Computed values

According to HSE06 ΔSCF on r²SCAN+rVV10 geometries, a Ti atom (in I3Ti; bonded to 3 I, and to 2 O of the surface) of reacted TiI4 (split into I3Ti (on Hf and O) and I (on Hf)) on clean m-HfO2(-111) (at a coverage of 0.76/nm²) (remark: its lab check passed, but had no case like this; its calibration, in a metal, may not carry over; other products may be lower; less sure, as electrons probably drifted into a level that the hole pulls down; less sure for a transition metal in a compound) has a binding energy E_b of the titanium 2p3/2 level with respect to the vacuum level of the surface without adsorbates (calibrated to one measured line) of 462.41 eV.